Computed values

| Compound | Space group | Case | Theory | Volume [Å³ per atom] |
|---|---|---|---|---|
| Al₅GaIn₂S₄Te₄ | Cm | +1.2% biaxial strain in the (100) plane | HSE06+D3 | 28 |
| Zr6FeBi2 | P-62m | - | HSE06 | 22 |